Within transition-state theory on ωB97M-V//r2SCAN+rVV10, B2H6 adsorbed on amorphous Al2O3 with 7.2 OH per nm² (1.11 nm² cell) (remark: not checked against measurements; includes a surface proton's move; one patch of a glass that a learned potential made; the slab has a lower form) is found to have an Arrhenius E$_{des}$ for intact molecular desorption at 250 °C of 0.44 eV, a base-10 logarithm of the rate constant for desorption of the intact molecule in s⁻¹ at 150 °C of 9.8, a base-10 logarithm of the rate constant for desorption of the intact molecule in s⁻¹ at 250 °C of 10.9, a base-10 logarithm of the rate constant for desorption of the intact molecule in s⁻¹ at 350 °C of 11.5 and a base-10 logarithm of the rate constant for desorption of the intact molecule in s⁻¹ at 450 °C of 12.0.